Computed values

With PBEsol, we obtain for Fe₃Mn₂Pt₄Au₃ in P2/m, No. 10 a density of 15.79 g/cm³, a mean nearest-neighbour distance of 2.663 angstrom, a lattice constant a of 5.448 angstrom, a b-axis length of 3.890 angstrom, a lattice parameter c of 8.597 angstrom and a β (conventional cell) of 107.9 deg.
With r2SCAN+rVV10, we obtain for NbPt₂SSe₅ in P3m1, No. 156 a density of 7.746 g/cm³, a mean nearest-neighbour distance of 2.521 angstrom, a lattice constant a of 3.621 angstrom, a lattice parameter c of 17.18 angstrom and a ⟨d⟩ from the Nb site to its 6 NNs of 2.627 angstrom.
With r2SCAN, we obtain for PbBF5 in Pmn21 a density of 6.051 g/cm³, a mean nearest-neighbour distance of 1.718 angstrom, a lattice constant a of 4.896 angstrom, a b-axis length of 8.197 angstrom, a lattice parameter c of 4.280 angstrom and a ⟨d⟩ from the Pb site to its 11 NNs of 2.715 angstrom.
Calculations on CdZn₂HgS₄ in I-4, No. 82 with HSE06 yield a density of 5.243 g/cm³, a mean nearest-neighbour distance of 2.405 angstrom, a lattice constant a of 5.685 angstrom, a lattice parameter c of 11.21 angstrom and a ⟨d⟩ from the S site to its 4 NNs of 2.454 angstrom.
Calculations on CuZn₂AlTe₄ in Ama2, No. 40 with HSE06 yield a density of 5.364 g/cm³, a mean nearest-neighbour distance of 2.598 angstrom, a lattice constant a of 8.610 angstrom, a b-axis length of 8.606 angstrom and a lattice parameter c of 12.23 angstrom.
With PBEsol, we obtain for CeIr₂P₂ in I4/mmm, No. 139 a density of 12.21 g/cm³, a mean nearest-neighbour distance of 2.523 angstrom, a lattice constant a of 3.922 angstrom, a lattice parameter c of 10.37 angstrom and a ⟨d⟩ from the Ir site to its 4 NNs of 2.397 angstrom.
With PBEsol, we obtain for UAuCu₄ in F-43m, No. 216 (+1.6% strain applied along the [001] axis) (remark: not the ground state) a density of 13.18 g/cm³, a mean nearest-neighbour distance of 2.596 angstrom, a shortest U nearest-neighbour distance of 2.905 angstrom, a maximum distance from U to its first-shell neighbors of 3.044 angstrom and a mean strain normal to the load axis of -0.510 %.
With r2SCAN, we obtain for Pb₂Cd₂SeTe₃ in I4/mmm, No. 139 a density of 7.545 g/cm³, a mean nearest-neighbour distance of 3.049 angstrom, a lattice constant a of 6.201 angstrom, a lattice parameter c of 12.60 angstrom and a ⟨d⟩ from the Pb site to its 6 NNs of 3.117 angstrom.
Calculations on C15 ZrCo₂ ((001)-plane biaxial strain: +0.5%) with r2SCAN yield a density of 8.634 g/cm³, a mean nearest-neighbour distance of 2.555 angstrom, a shortest Co nearest-neighbour distance of 2.419 angstrom, a maximum distance from Co to its first-shell neighbors of 2.430 angstrom and an out-of-plane strain normal to (001) of -0.477 %. In the lab, unstrained ZrCo2 (Fd-3m) shows a density of 8.46 g/cm³.
Calculations on BaSrCaFeS6 in P42/mmc with PBEsol yield a density of 3.808 g/cm³, a mean nearest-neighbour distance of 2.494 angstrom, a lattice constant a of 6.828 angstrom, a lattice parameter c of 9.601 angstrom and an average S-site bond length (first coordination sphere) of 2.222 angstrom.
Calculations on Au₂InSn in Cm, No. 8 with r2SCAN yield a density of 11.27 g/cm³, a mean nearest-neighbour distance of 2.816 angstrom, a lattice constant a of 13.62 angstrom, a b-axis length of 8.055 angstrom, a lattice parameter c of 7.955 angstrom and a β (conventional cell) of 122.0 deg.
Calculations on Ni₃Se₂ in Cmcm, No. 63 with r2SCAN yield a density of 8.059 g/cm³, a mean nearest-neighbour distance of 2.402 angstrom, a lattice constant a of 3.428 angstrom, a b-axis length of 11.49 angstrom, a lattice parameter c of 6.989 angstrom and an average Se-site bond length (first coordination sphere) of 2.468 angstrom. When Ni3Se2 (rhombohedral, R32) is measured, the density is 7.2 g/cm³ (pycnometer).
Calculations on Pb₂HfTiO₆ in Fm-3m, No. 225 with r2SCAN yield a density of 9.373 g/cm³, a mean nearest-neighbour distance of 2.150 angstrom and a lattice constant a of 8.052 angstrom.
Calculations on CrCu2 in Pnma with PBEsol (remark: not the ground state; doubtful) yield a density of 8.727 g/cm³, a mean nearest-neighbour distance of 2.401 angstrom, a lattice constant a of 4.220 angstrom, a b-axis length of 4.191 angstrom, a lattice parameter c of 7.707 angstrom and a ⟨d⟩ from the Cu site to its 12 NNs of 2.527 angstrom.
Calculations on HfPd₃ in Pm-3m, No. 221 with r2SCAN yield a density of 13.12 g/cm³, a mean nearest-neighbour distance of 2.813 angstrom, a lattice constant a of 3.979 angstrom and a ⟨d⟩ from the Hf site to its 12 NNs of 2.813 angstrom.
Calculations on Sr₃HgSb₂O₉ in P-3m1, No. 164 with HSE06 yield a density of 6.681 g/cm³, a mean nearest-neighbour distance of 2.152 angstrom, a lattice constant a of 5.760 angstrom, a lattice parameter c of 7.361 angstrom and a ⟨d⟩ from the Hg site to its 6 NNs of 2.251 angstrom.